Calculated properties

PBE0 predicts that Ga on Hf's site next to Si on Hf's site in HfZrO4 [Pc] (an ordered alloy) (remark: the host may rearrange around Ga_Hf–Si_Hf(+1)) has a binding energy (positive if they attract) (Ga_Hf(0) + Si_Hf(+1) → Ga_Hf–Si_Hf(+1)) of 0.45 eV. r2SCAN with HSE06 band edges predicts that the point defect P_Ga in cubic GaP (in the growth environment that most promotes this defect) has a formation energy with Fermi level at valence band top (charge +2) of -0.07 eV, a formation energy with Fermi level at valence band top (charge +1) of 0.82 eV, a formation energy with Fermi level at valence band top (charge 0) of 2.12 eV, a formation energy with Fermi level at valence band top (charge -1) of 3.95 eV, a formation energy with Fermi level at valence band top (charge -2) of 6.34 eV and a formation energy with Fermi level at valence band top (charge -3) of 9.13 eV. r2SCAN with HSE06 band edges predicts that the point defect Mg_Ga in orthorhombic AgGaS₂ (in the growth environment that most promotes this defect) has a formation energy with Fermi level at valence band top (charge +1) of 1.22 eV, a formation energy with Fermi level at valence band top (charge 0) of 1.27 eV and a formation energy with Fermi level at valence band top (charge -1) of 1.39 eV. HSE gives Ca on Zr's site next to F on O's site in monoclinic ZrO2 [P21/c] a binding energy (positive if they attract) (Ca_Zr(-2) + F_O(+1) → Ca_Zr–F_O(-1)) of 0.87 eV. r2SCAN with HSE06 band edges gives the point defect Rb_Dy in rhombohedral RbDyO₂ [R3̄m] (remark: further charges may be stable; 4f levels left out) a transition level above valence band (-1/-2) of 1.66 eV and a transition level below conduction band (-1/-2) of 3.41 eV. HSE predicts that the point defect Sc_Zn in rhombohedral ZnInGaO₄ [R3m] (remark: further charges may be stable) has a transition level above valence band (+1/0) of 3.00 eV and a transition level below conduction band (+1/0) of 0.03 eV. r2SCAN with HSE06 band edges gives the point defect Va_Ca in rhombohedral Ba₂CaC₆O₆N₆ [R3̄] (chemical potential limit: equilibrium with host decomposition phases) (remark: further charges may be stable) a formation energy with Fermi level in mid gap of 3.43 eV. r2SCAN+rVV10 with HSE06 band edges predicts that Cl on Se's site in InSe3 [P1] (site 1a at 0.56 0.9 0.86, in the growth that favours it most) has a formation energy with Fermi level at valence band top (charge +1) of 0.31 eV, a formation energy with Fermi level at valence band top (charge 0) of 1.42 eV and a formation energy with Fermi level at valence band top (charge -1) of 2.25 eV.